{"compound": "amorphous InGaZnO4 of low density (5.53 g/cm³)", "system": "Ga atom (bonded to 4 O at 1.80 to 1.89 Å) (the lower in coupling of 2 such), defect-free, quenched sample 5", "method": "r2SCAN meta-GGA", "remark": "such values missed their lab check; a learned potential made the glass", "C_Q(⁷¹Ga) [MHz]": 20.8, "electric-field-gradient (EFG) asymmetry η": 0.22}